{"compound": "β-Ga2O3", "space_group": "C2/m", "method": "GGA-PBE", "theoretical band-gap energy [eV]": 2.30, "measured": "band gap 4.6 eV (β)"}
{"compound": "TaW3Mo2", "space_group": "Amm2", "method": "GGA-PBEsol", "mean density of states in a window of roughly ±0.2 eV centred on EF [states/eV per atom]": 0.440}
{"compound": "GaIn2As2P5", "space_group": "R3m, #160", "method": "GGA-PBEsol", "formation energy from the elements [eV per atom]": 0.00}
{"compound": "NbCr3Li2O8", "space_group": "Cc, #9", "method": "PBE+U", "maximum site-projected spin moment [Bohr magnetons]": 2.920}